First-principles data

| Crystal | Space group | Case | Method | Remark | Result |
|---|---|---|---|---|---|
| SiO2 on (001)-oriented Si0.5Ge0.5 strained to match the silicon lattice | - | O atom (bonded to 2 Si at 1.61 to 1.63 Å with an angle of 167°; 1.6 Å from the defect's centre; 0.4 Å into the amorphous SiO2 from the interface) at a Si dangling bond (backed by one Ge, one O and one Si) (charge 0; spin moment 1 μB; 0.7 Å into the Si0.5Ge0.5 from the interface) in a stack | HSE06 ΔSCF | atoms' shifts narrowly missed their lab check; one small model of the interface; the alloy is an ordered stand-in; the mean of any spin-split line | ΔEB(O 1s) relative to the same atom in the defect-free system -0.05 eV |
| monoclinic ZrO2(-111) hydroxylated to 4.5 bridged OH groups/nm² | - | O atom (in C9H17N2O3Zr; bonded to O and C; one of 2 alike) of the adsorbed product of the step O-Zr(C5H5)(NMe2)2* + O3 → O-Zr(NMe2)2(C5H5O3)* (earlier: ZrCp(NMe2)3 binds at O-H and loses NMe2 as HNMe2), surface coverage 0.75 nm⁻² | HSE06 ΔSCF on r2SCAN+rVV10 geometries | not checked against measurements; the product may have lower forms; less sure, as electrons probably drifted into a level that the hole pulls down | O 1s core-level shift with respect to O bound to another O in gaseous O3 -3.55 eV |
| bilayer of a-Al2O3 on top of a-InGaZnO4 | - | O atom (bonded to 1 H at 1.00 Å, 1 Sn at 1.97 Å and 1 Zn at 2.03 Å; bonded to the added H and Sn; 0.6 Å into the amorphous InGaZnO4 from the interface) at Sn on Ga's site with added H (charge +2; 0.5 Å into the amorphous InGaZnO4 from the interface) in a stack | PBEsol ΔSCF on HSE06 geometries | atoms' shifts narrowly missed their lab check; one small model of the interface; includes a wider rearrangement of the stack; atoms move off their sites | O 1s chemical shift from the average binding energy in the bulk-like region of the amorphous InGaZnO4 in the absence of the defect 1.48 eV; O 1s binding energy shift due to initial-state effects, relative to the line averaged over the interior of the amorphous InGaZnO4 before the defect is introduced 0.58 eV; O 1s binding energy shift arising from final-state effects, relative to the average line inside the amorphous InGaZnO4 in the absence of the defect 0.90 eV |
| adsorbate-free Cu(111) | - | O atom (in MoO2; bonded to Mo) of the adsorbed product of the step MoO2Cl* → MoO2* + Cl* (earlier: MoO2Cl2 dissociates at its bond to Cl), surface coverage 1.14 nm⁻² | RPBE ΔSCF on r2SCAN+rVV10 geometries | not checked against measurements; the product may have lower forms | ΔEB(O 1s) relative to Mo-bonded O in MoO2Cl2 gas with the surface's pre-adsorption work function added -4.39 eV |
| a-In–Ga–Zn–O with cation ratio In:Ga:Zn = 1:2:1 | - | O atom (neighbours Ga at 1.86 Å (which has 5 O), In at 2.08 Å (5 O), In at 2.08 Å (5 O)), pristine, quenched model 2 | r2SCAN ΔSCF | not checked against measurements; a learned potential made the glass | O 1s core-level shift (CLS) from the mean O binding energy in the pristine film -0.39 eV |
| amorphous HfO2 between Ru(0001) electrodes | - | O atom (bonded to 3 Hf at 2.11 to 2.25 Å and 2 Ru at 2.22 to 2.42 Å; 1.9 Å into the amorphous HfO2 from the electrode's outer plane) in a stack | r2SCAN ΔSCF | atoms' shifts narrowly missed their lab check; one small model of the interface; the stack has a lower, rebuilt form; the shift's zero is unsure by a few tenths of an eV | oxygen 1s binding energy minus its average over the amorphous HfO2 region 3 to 5.5 Å away from the metal 0.53 eV |
| bixbyite indium oxide | Ia-3 | F_O-Mg_In, charge 0, on the In site with 6 O at 2.18 Å, atom: O with 1 Mg at 2.06 Å and 3 In at 2.11 to 2.21 Å, 2.1 Å from the defect | HSE06 ΔSCF on r2SCAN geometries | such values missed their lab check | binding-energy shift of the O 1s photoemission peak from its position in the defect-free material -0.37 eV |
| bare RuAl(110) | - | O atom (bonded to C) of intact adsorbed CO, coverage 1.00 per nm² | PBEsol ΔSCF on r2SCAN+rVV10 geometries | not checked against measurements | ΔEB(O 1s) relative to C-bonded O in CO gas with the surface's pre-adsorption work function added -6.12 eV |
| amorphous SiO2 on rutile SnO2(101) | - | O atom (bonded to 3 Sn at 2.06 to 2.07 Å; 5.8 Å into the rutile SnO2 from the interface) in a stack | PBEsol ΔSCF on HSE06 geometries | atoms' shifts narrowly missed their lab check; one small model of the interface | core-level O 1s binding-energy shift (relative to the mean line inside the rutile SnO2) 0.02 eV; initial-state part of the O 1s shift (relative to the mean line inside the rutile SnO2) 0.01 eV; final-state (screening) part of the O 1s shift (relative to the mean line inside the rutile SnO2) 0.01 eV |
| bilayer of a-ZrO2 on top of a-Al2O3 | - | O atom (bonded to 1 H at 1.00 Å and 2 Al at 1.80 to 1.82 Å; bonded to the added H; 2.9 Å into the amorphous Al2O3 from the interface) at interstitial H (charge +1; 2.2 Å into the amorphous Al2O3 from the interface) in a stack | r2SCAN ΔSCF on HSE06 geometries | atoms' shifts narrowly missed their lab check; one small model of the interface; includes a wider rearrangement of the stack; includes this model's interface dipole | O 1s chemical shift from the average binding energy in the bulk-like region of the amorphous ZrO2 in the absence of the defect 2.74 eV |
| hydroxylated α-Al2O3(0001) surface with 15.3 bridging OH groups per nm² | - | O atom (in a molecule with no bond to the surface; bonded to H and C; donating an H bond to O) of intact adsorbed HCOOH, surface coverage 0.73 nm⁻² | PBEsol ΔSCF on r2SCAN+rVV10 geometries | not checked against measurements | O 1s binding energy shift relative to O bonded to H and C in gas-phase HCOOH -2.99 eV |
| a-HfO2/ML-MoS2 | - | O atom (bonded to 4 Hf at 2.12 to 2.43 Å; 3.1 Å into the amorphous HfO2 from the interface) in a stack | HSE06 ΔSCF on HSE06+D3(BJ) geometries | atoms' shifts narrowly missed their lab check; one small model of the interface | O 1s binding energy shift relative to the average inside the amorphous HfO2 0.04 eV |
| amorphous In-Zn mixed oxide with a molar In-to-Zn ratio of 1:3 | - | O atom (of a hydroxyl; neighbours Zn at 1.93 Å (which has 4 O), Zn at 2.06 Å (3 O), In at 2.34 Å (6 O); H at 0.983 Å; 0.98 Å from the defect) at interstitial H (charge -1; as a hydroxyl; nearest metals Zn at 2.2 Å, Zn at 2.4 Å, Zn at 2.4 Å, In at 2.6 Å and Zn at 2.7 Å) | r2SCAN ΔSCF | a learned potential made the glass; it may ionize in a larger cell; metals trap two of the electrons, and in HSE06 such forms are almost never as stable as charge +1; includes a lasting rearrangement of the glass; without the cell's charged background, about 0.2 eV higher per unit of positive charge | O 1s core-level shift (CLS) from the mean O binding energy in the pristine film 1.67 eV |
| beta-Ga2O3 | C2/m | C on O's site next to a vacancy of O, charge +2, on the O site with 4 Ga at 1.87 to 2.08 Å and the O site with 3 Ga at 1.84 to 1.94 Å, atom: O with 1 C at 1.57 Å and 2 Ga at 1.94 to 1.96 Å, 1.6 Å from the defect | r2SCAN ΔSCF | such values missed their lab check | oxygen 1s core-electron binding energy minus its value at the same site in the defect-free lattice 2.37 eV; O 1s core-level binding energy shift relative to the average over O sites in the perfect crystal 2.49 eV; initial-state O 1s binding-energy shift with respect to the corresponding site in the pristine crystal 2.77 eV; final-state relaxation contribution to the O 1s BE shift from the perfect-lattice value at the same site -0.40 eV |
| SiO2 layer on the (001) surface of silicon | - | O atom (bonded to 2 Si at 1.61 to 1.63 Å with an angle of 144°; 3.9 Å from the defect's centre; 1.8 Å into the amorphous SiO2 from the interface) at a Si dangling bond (backed by three Si, a model of the Pb1 centre) with N in place of the Si (charge 0; 1.2 Å into the Si from the interface) in a stack | PBEsol ΔSCF on HSE06 geometries | atoms' shifts narrowly missed their lab check; one small model of the interface | O 1s chemical shift from the average binding energy in the bulk-like region of the amorphous SiO2 in the absence of the defect -0.64 eV; O 1s binding energy shift due to initial-state effects, relative to the line averaged over the interior of the amorphous SiO2 before the defect is introduced -0.04 eV; O 1s binding energy shift arising from final-state effects, relative to the average line inside the amorphous SiO2 in the absence of the defect -0.60 eV |
| a-In–Ga–Zn–O with cation ratio In:Ga:Zn = 5:1:6 | - | O atom (neighbours Zn at 1.87 Å (which has 4 O), Zn at 1.87 Å (4 O), Zn at 1.93 Å (4 O)), pristine, quenched model 3 | r2SCAN ΔSCF | not checked against measurements; a learned potential made the glass | O 1s core-level shift (CLS) from the mean O binding energy in the pristine film -0.65 eV |
| clean NiAl(110) | - | O atom (bonded to C, and to Al of the surface; one of 2 alike) of intact adsorbed Mo(CO)6, surface coverage 1.08 nm⁻² | r2SCAN ΔSCF on r2SCAN+rVV10 geometries | not checked against measurements; at best metastable, as a reacted form is lower | shift in oxygen 1s binding energy, referred to the vacuum level by adding the adsorbate-free surface's work function, from that of oxygen bonded to carbon in molybdenum hexacarbonyl vapor -3.29 eV; initial-state part of the O 1s shift (relative to O bonded to C in gaseous hexacarbonylmolybdenum, after adding the adsorbate-free surface's work function) -0.49 eV; final-state (screening) part of the O 1s shift (relative to O bonded to C in gaseous hexacarbonylmolybdenum, after adding the adsorbate-free surface's work function) -2.80 eV |
| a-InGaZnO4 (low density, 4.75 g/cc) | - | O atom (neighbours In at 2.13 Å (which has 4 O), In at 2.13 Å (5 O), Zn at 2.17 Å (4 O), In at 2.27 Å (5 O); 2.28 Å from the defect) at an O vacancy (charge +2; the missing O was bonded to 3 In and 1 Ga; nearest metals In at 2.4 Å, In at 2.6 Å, Ga at 2.7 Å, In at 3.0 Å and Zn at 3.6 Å) | HSE06 ΔSCF on r2SCAN geometries | not checked against measurements; a learned potential made the glass; the structure isn't a minimum in HSE06; includes a lasting rearrangement of the glass; without the cell's charged background, about 0.2 eV higher per unit of positive charge | O 1s core-level shift (CLS) from the mean O binding energy in the pristine film 0.31 eV |
| hexagonal La2O3 with a bare (0001) surface | - | O atom (in C2H3O2; bonded to C, and to 2 La of the surface; one of 2 alike) of reacted acetic acid (split into C2H3O2 (on La) and H (on O)), surface coverage 0.83 nm⁻² | HSE06 ΔSCF on r2SCAN+rVV10 geometries | its lab check passed, but had no case like this; the substrate's O line converged slowly; other products may be lower; a little less sure, as it converged slowly | O 1s relative binding energy (substrate line set to zero) 3.22 eV |
| amorphous In-Zn mixed oxide with a molar In-to-Zn ratio of 5:1 | - | O atom (neighbours In at 2.06 Å (which has 5 O), In at 2.16 Å (5 O), In at 2.32 Å (6 O); 2.36 Å from the defect) at an O vacancy (charge +2; the missing O was bonded to 4 In; nearest metals In at 2.1 Å, In at 2.2 Å, In at 2.4 Å, In at 2.8 Å and In at 3.6 Å) | HSE06 ΔSCF on r2SCAN geometries | not checked against measurements; a learned potential made the glass; without the cell's charged background, about 0.2 eV higher per unit of positive charge | O 1s core-level shift (CLS) from the mean O binding energy in the pristine film -0.21 eV |
| bilayer of a-HfO2 on top of a-SiO2 | - | O atom (bonded to 1 Si at 1.64 Å and 2 Hf at 2.15 to 2.28 Å; 2.3 Å from the defect's centre; 1.2 Å into the amorphous HfO2 from the interface) at an O vacancy (charge +1; spin moment 1 μB; 2.7 Å into the amorphous HfO2 from the interface) in a stack | PBEsol ΔSCF on HSE06 geometries | atoms' shifts narrowly missed their lab check; one small model of the interface; the mean of any spin-split line; includes a wider rearrangement of the stack | O 1s chemical shift from the average binding energy in the bulk-like region of the amorphous HfO2 in the absence of the defect 1.51 eV |
| amorphous In-Zn mixed oxide with a molar In-to-Zn ratio of 1:2 | - | O atom (neighbours Zn at 1.88 Å (which has 3 O), In at 2.16 Å (5 O), In at 2.23 Å (6 O), In at 2.51 Å (6 O); 2.62 Å from the defect) at an O vacancy (charge +2; the missing O was bonded to 2 In and 2 Zn; nearest metals In at 2.2 Å, Zn at 2.3 Å, Zn at 2.4 Å, In at 2.6 Å and Zn at 3.4 Å) | r2SCAN ΔSCF | not checked against measurements; a learned potential made the glass; includes a lasting rearrangement of the glass; without the cell's charged background, about 0.2 eV higher per unit of positive charge | O 1s core-level shift (CLS) from the mean O binding energy in the pristine film 0.34 eV |
| a-In–Ga–Zn–O with cation ratio In:Ga:Zn = 10:1:1 | - | O atom (of a hydroxyl; neighbours Ga at 1.95 Å (which has 4 O), In at 2.40 Å (6 O), In at 2.58 Å (6 O); H at 0.989 Å; 0.99 Å from the defect) at interstitial H (charge -1; as a hydroxyl; nearest metals Ga at 2.4 Å, In at 2.8 Å, In at 3.0 Å, In at 3.1 Å and In at 3.1 Å) | HSE06 ΔSCF on r2SCAN geometries | a learned potential made the glass; metals trap two of the electrons, and in HSE06 such forms are almost never as stable as charge +1; includes a lasting rearrangement of the glass; without the cell's charged background, about 0.2 eV higher per unit of positive charge | O 1s core-level shift (CLS) from the mean O binding energy in the pristine film 1.34 eV |
| amorphous In-Zn mixed oxide with a molar In-to-Zn ratio of 2:1 | - | O atom (of a hydroxyl; neighbours In at 2.14 Å (which has 6 O), In at 2.17 Å (6 O); H at 0.976 Å; 0.98 Å from the defect) at interstitial H (charge -1; as a hydroxyl; nearest metals In at 2.5 Å, In at 2.8 Å, In at 2.8 Å, In at 3.1 Å and In at 3.4 Å) | r2SCAN ΔSCF | a learned potential made the glass; metals trap two of the electrons, and in HSE06 such forms are almost never as stable as charge +1; includes a lasting rearrangement of the glass; without the cell's charged background, about 0.2 eV higher per unit of positive charge | O 1s core-level shift (CLS) from the mean O binding energy in the pristine film 0.71 eV |